At the DFT-r2SCAN level, AgPd15Sn4 (P4/mmm) shows an average Bader charge of Pd of -0.25 e, an average Bader charge of Ag of 0.15 e and an average Bader charge of Sn of 0.89 e.

At the DFT-r2SCAN level, Ag6Cl8Pb (R-3) shows an average Bader charge of Ag of 0.59 e, an average Bader charge of Pb of 1.37 e and an average Bader charge of Cl of -0.61 e.

At the DFT-r2SCAN level, cementite (CFe3) (Pnma) shows an average Bader charge of Fe of 0.44 e and an average Bader charge of C of -1.33 e.

At the DFT-r2SCAN level, Cs4RuO5 (C2) shows an average Bader charge of Cs of 0.83 e, an average Bader charge of Ru of 2.12 e and an average Bader charge of O of -1.09 e.